DFT results

compound  space group  system  theory  remark  computed band-gap energy [eV]  experimental value
MoW₃O₈  No. 25  -  HSE06+D3(BJ)  -  1.25  -
Ge3Al5  Cmmm  -  SCAN  -  0.00  -
BiAcRb₂S₄  No. 10  at 6 GPa  mTASK  -  3.11  -
Ga2Se3  I41md  +1.2% biaxial strain in the (001) plane  HSE06  -  2.75  unstrained Ga2Se3 (phase not stated): band gap = 1.9 eV
TlGaOs  No. 107  -  mTASK  -  0.00  -
Re₃Si₄  No. 139  at 4 GPa  r2SCAN  -  0.00  -
VHfP  No. 189  -  MGGAC  -  0.00  -
magnesium pyrovanadate (Mg₂V₂O₇)  No. 12  -  HSE06  doubtful: the cells may differ in a second way, such as a distortion that only some of them made, so their differences needn't come from the stated change  3.92  -
copper dialuminide (CuAl₂)  No. 11  -  HISS  -  0.00  CuAl2 (CuAl2 type, I4/mcm): band gap = 0 eV (a metal, no gap)
Sc3NiAu2  P4/mmm  -  HSE06  -  0.00  -
PtCa₂O₄  No. 65  -  LDA  -  1.21  -
Hg₂AgBSe₄  No. 82  -  LC-ωPBE  -  5.04  -
Sn2CN4  Aea2  -1.2% uniaxial strain along [001]  r2SCAN  -  2.16  -
WTa₂HfO₁₀  No. 99  -  DD-RSH-CAM  -  4.38  -
BaHfS3  R-3c  -  r2SCANh  -  2.05  -
AuTaTiC  No. 160  -  PBEsol  -  0.00  -